First-principles data

According to DFT-r2SCAN, Ti3Si in No. 221 has a Ti–Si nearest-neighbor distance of 2.80 Å and a nearest-neighbour spacing d(Ti–Ti) of 2.80 Å.
According to DFT-r2SCAN, CrFePt14 in No. 123 has a Cr–Pt nearest-neighbor distance of 2.73 Å, a Fe–Pt nearest-neighbor distance of 2.73 Å and a nearest-neighbour spacing d(Pt–Pt) of 2.73 Å.
According to DFT-r2SCAN, BaAu6Sb4 in P-6 has an Au–Sb nearest-neighbor distance of 2.68 Å and a Ba–Au nearest-neighbor distance of 3.62 Å.
According to DFT-r2SCAN, SrPdZn in No. 194 has a Pd–Zn nearest-neighbor distance of 2.53 Å and a Sr–Zn nearest-neighbor distance of 3.33 Å.
According to r2SCAN+rVV10, Y6CuSb2 in No. 189 has an Y–Cu nearest-neighbor distance of 2.87 Å and an Y–Sb nearest-neighbor distance of 3.20 Å.
At the DFT-r2SCAN level, K2Mg(SO4)2·6H2O in P21/c shows a H–O nearest-neighbor distance of 0.98 Å, a S–O nearest-neighbor distance of 1.48 Å, a Mg–O nearest-neighbor distance of 2.02 Å and a K–O nearest-neighbor distance of 2.71 Å.
At the DFT-r2SCAN level, Ba8RhPdPt2 in No. 65 shows a Ba–Rh nearest-neighbor distance of 3.08 Å, a Ba–Pt nearest-neighbor distance of 3.13 Å and a Ba–Pd nearest-neighbor distance of 3.18 Å.
According to DFT-r2SCAN, MgPd3Au12 in No. 123 has a nearest-neighbour spacing d(Au–Au) of 2.87 Å, a Pd–Au nearest-neighbor distance of 2.87 Å and a Mg–Au nearest-neighbor distance of 2.89 Å.
At the DFT-r2SCAN level, Ba3In2TeO9 in No. 71 shows a Te–O nearest-neighbor distance of 1.93 Å, an In–O nearest-neighbor distance of 2.01 Å and a Ba–O nearest-neighbor distance of 2.83 Å.
At the DFT-r2SCAN level, La2CuAg3Sn4 in No. 115 shows an Ag–Sn nearest-neighbor distance of 2.66 Å, a Cu–Sn nearest-neighbor distance of 2.70 Å and a La–Sn nearest-neighbor distance of 3.47 Å.
At the r2SCAN+rVV10 level, Rb2SnBi in Pbcm shows a Sn–Bi nearest-neighbor distance of 3.03 Å and a Rb–Bi nearest-neighbor distance of 3.68 Å.
At the DFT-r2SCAN level, Fe6AlGe in No. 187 shows a nearest-neighbour spacing d(Fe–Fe) of 2.48 Å, a Fe–Al nearest-neighbor distance of 2.58 Å and a Fe–Ge nearest-neighbor distance of 2.58 Å.